{"compound": "ZrAg5", "space_group": "P4/mmm, no. 123", "system": "Cu dopant on an Ag site (CuAg) (site 3 of 3), 1 in 20", "method": "PBEsol", "ΔE_sub [eV]": 0.24}
{"compound": "kesterite-type Ag2ZnGeSe4", "system": "As dopant on a Se site (AsSe), 1 in 16", "method": "mBEEF", "remark": "doubtful: it includes the strain energy of another functional's geometry", "ΔE_sub [eV]": 1.27}
{"compound": "AgZn3InS5", "space_group": "P1, no. 1", "system": "Bi dopant on a S site (BiS) (site 2 of 10), 1 in 20", "method": "vdW-DF2", "remark": "doubtful: it includes the strain energy of another functional's geometry", "ΔE_sub [eV]": 3.14}
{"compound": "La3GeS2", "space_group": "P-3m1, no. 164", "system": "Sb dopant on a Ge site (SbGe), 1 in 4", "method": "r2SCAN", "ΔE_sub [eV]": -0.90}
{"compound": "HfZr4TiN6", "space_group": "Pm, no. 6", "system": "O dopant on a N site (ON) (next to 2 Ti and 4 Zr), 1 in 12", "method": "HSE06", "ΔE_sub [eV]": -1.52}
{"compound": "In3GaAs2Sb2", "space_group": "Amm2, no. 38", "system": "Al dopant on an In site (AlIn) (site 2 of 2), 1 in 12", "method": "r2SCAN", "ΔE_sub [eV]": -0.28}
{"compound": "Zr6FeBi2", "space_group": "P31m, no. 157", "system": "Sb dopant on a Bi site (SbBi), 1 in 6", "method": "r2SCAN", "remark": "doubtful: a reported test of magnetic order or of stability may not show what is said of it", "ΔE_sub [eV]": -0.95}
{"compound": "Ti2PtPdGa2", "space_group": "P-6m2", "system": "Ge substituting for Ga (next to 3 Pd, 2 Pt and 6 Ti), 1 in 12", "method": "r2SCAN+SOC", "remark": "doubtful: it includes the strain energy of another functional's geometry", "ΔE_sub [eV]": 0.13}
{"compound": "RbH3O2", "space_group": "Cc", "system": "P substituting for O (3-fold site), 1 in 12", "method": "HSE06", "ΔE_sub [eV]": 4.91}
{"compound": "GaAs", "system": "W dopant on a Ga site (WGa), 1 in 16", "method": "PET-OMat-S (machine-learned potential)", "ΔE_sub [eV]": 3.36}
{"compound": "Ga2Se5", "space_group": "I4/m, no. 87", "system": "Zn dopant on a Ga site (ZnGa), 1 in 8", "method": "r2SCAN+D3(BJ)", "ΔE_sub [eV]": 1.09}
{"compound": "MoSTe", "space_group": "P3m1, no. 156", "system": "I dopant on a S site (IS) (site 1 of 3), 1 in 12", "method": "MS-B86bl", "remark": "doubtful: it includes the strain energy of another functional's geometry", "ΔE_sub [eV]": 1.68}
{"compound": "Sr2Pt3AgGe4", "space_group": "C222", "system": "Al substituting for Ge (site 3 of 3), 1 in 12", "method": "PBEsol", "ΔE_sub [eV]": -0.10}
{"compound": "Ni2B", "space_group": "I4/mcm, no. 140", "system": "S dopant on a B site (SB), 1 in 8", "method": "MACE-MPA-0 (machine-learned potential)", "ΔE_sub [eV]": 1.55}
{"compound": "Zr3GeO8", "space_group": "I-42m, no. 121", "system": "La dopant on a Zr site (LaZr) (8-fold site), 1 in 12", "method": "LDA", "remark": "doubtful: it includes the strain energy of another functional's geometry", "ΔE_sub [eV]": 3.59}
{"compound": "Sc3CoAl3Sn2", "space_group": "P31m, no. 157", "system": "Ga dopant on an Al site (GaAl), 1 in 9", "method": "rev-vdW-DF2", "remark": "doubtful: it includes the strain energy of another functional's geometry", "ΔE_sub [eV]": 0.15}